Computed values

When Cr migration by the interstitial mechanism in MoC [P-6m2] is calculated with optB86b-vdW on r2SCAN geometries (remark: not checked against measurements), the migration barrier (within the (001) plane) is 1.60 eV, the upper bound on the migration barrier (in all three dimensions) is 2.95 eV and the solution energy at the highest saddle (against bulk Cr) is 7.93 eV. When H at an interstitial site in amorphous In-Ta oxide (In:Ta = 5:1 at. ratio) is calculated with DD-PBE0 (remark: a learned potential made the glass; not checked against measurements; some of its traps are shallow in r2SCAN, and may ionise in a larger cell), the standard deviation over sites of the energy as a hydroxyl beside two trapped electrons less that as a hydride (charge -1) is 0.44 eV. We ran r2SCAN-D4//ωB97X-D3(BJ) on the gas-phase reaction Hf(CH3O)(MeCp)2(CH3) + SiH3OSiOSiH3 → Hf(Si(CH3)(OSiH3)2)(CH3O)(MeCp)2 (second reactant: a molecular model of a twofold Si, which is a silylene; surface modeled: silica) (remark: not checked against measurements) and found that its activation enthalpy at 298 K (from separated reactants, singlet path) is -9.0 kJ/mol. When the point defect P_In in InP (indium phosphide) (total spin moment of 1 μB in the +1 charge state and 0 μB in the 0 charge state, with a metastable structure in the 0 charge state) is calculated with HISS, the mass-weighted displacement ΔQ between the charge states (+1/0) is 3.15 amu^½ Å and the largest displacement of an atom between the charge states (+1/0) is 0.13 Å. When a subsurface H interstitial in Ti₅Si₃(0001) (Si/Ti termination) (H areal density 2.1 nm⁻², energetically preferred site between 2.15 and 4.3 Å deep) is calculated with RPBE on rescaled rev-vdW-DF2 geometries (remark: the same calculation in rev-vdW-DF2 missed its lab check on pure metals), the absorption energy (H taken from gaseous ½ H2, negative if exothermic) is -0.36 eV and the energy relative to H on the surface is 0.82 eV. When an O atom (neighbours Ga at 1.88 Å (which has 4 O), Ga at 1.94 Å (3 O), Ga at 1.94 Å (5 O), Zn at 2.47 Å (5 O); 2.66 Å from the defect) at interstitial H (charge -1; as H on metal; nearest metals Ga at 1.5 Å, Zn at 2.1 Å, Ga at 2.5 Å, Ga at 2.8 Å and Ga at 2.9 Å) in amorphous Ga-Zn mixed oxide with a molar Ga-to-Zn ratio of 5:1 is calculated with HSE06 on r2SCAN geometries (remark: such values missed their lab check; a learned potential made the glass; usually not the lowest form at this charge), the quadrupole coupling C_Q of ¹⁷O is 3.97 MHz and the field-gradient asymmetry η is 0.29. We ran HSE06-D3(BJ)//r2SCAN+rVV10 on the reaction O-H* + Ge(OEt)4 → O-Ge(OEt)3* + EtOH (first ligand exchange) on α-cristobalite SiO₂(101) with a single-silanol surface concentration of 4.9 × 10¹⁴ cm⁻² (periodic cell with a 1.63 nm² cross section) (remark: not checked against measurements) and found that its adsorption energy before reaction (negative if bound) is -1.41 eV, its reaction energy (from the separated reactants to the separated products) is -0.99 eV and its reaction energy (from the separated reactants to the separated products, at the best site found) is -1.10 eV. When F in-diffusion at Ni/Si-terminated NiSi(010) (lattice setting b < a < c, most weakly held atom of the F overlayer at 5.2 × 10¹⁴ atoms/cm² (3 per cell), the remaining atoms left on the surface, initial state the most stable surface site, final state the most stable site at depth ≤ 2.15 Å) is calculated with r2SCAN+rVV10 + harmonic transition-state theory on rescaled rev-vdW-DF2 geometries and vibrations (remark: not checked against measurements; rough, as the saddle is mainly a motion of other atoms; the saddle leads to a state with a displaced host atom), the log10 of the rate constant in s⁻¹ (200 °C) is -31.5, the log10 of the rate constant in s⁻¹ (300 °C) is -23.8 and the log10 of the rate constant in s⁻¹ (400 °C) is -18.4.